Calculated properties

[WC] B2 W0.5Mo0.5 (remark: doubtful: it includes the strain energy of another functional's geometry): energy difference ΔE with respect to the Cmm2 phase = -10.01 meV/atom